Simulation summary

Formula; Space group; Theory; Result
tetragonal Co4InGe6; I-42m, tetragonal; r2SCAN; ρλ figure of merit along the worst transport axis 30.5 ×10⁻¹⁶ Ω m²
tetragonal Ca2ZnGa; P4/mmm, tetragonal; r2SCAN; ρλ figure of merit along the worst transport axis 20.3 ×10⁻¹⁶ Ω m²
trigonal Ti8Sn2C3N3; P-3m1, trigonal; r2SCAN; ρλ figure of merit along the worst transport axis 45.6 ×10⁻¹⁶ Ω m²
tetragonal La5Au2Zn; I4/mcm, tetragonal; r2SCAN; "ρλ figure of merit along the worst transport axis 28.1 ×10⁻¹⁶ Ω m²; current spin polarisation P -14 %"